{"compound": "zinc-blende GaP", "space_group": "#216", "system": "substitutional tungsten impurity at the gallium site, charge +1, 2 unpaired electrons, no free-carrier scattering, 1e20 defects/cm³", "method": "HSE06 (partly with r2SCAN force constants) + T-matrix and Boltzmann transport", "remark": "the same calculation in r2SCAN missed its lab check on dopants that give free carriers; the defect's scattering is probably a little low; leaves out scattering by the defect's spin or reorientation; from a small supercell, whose images affect the defect strongly", "mean inverse phonon lifetime at 0.5 THz from defect-induced force-constant changes alone [ns⁻¹]": 0.0050, "mean inverse phonon lifetime at 1 THz from defect-induced force-constant changes alone [ns⁻¹]": 0.095, "mean inverse phonon lifetime at 1.5 THz from defect-induced force-constant changes alone [ns⁻¹]": 0.63, "mean inverse phonon lifetime at 2 THz from defect-induced force-constant changes alone [ns⁻¹]": 2.8, "mean inverse phonon lifetime at 3 THz from defect-induced force-constant changes alone [ns⁻¹]": 23}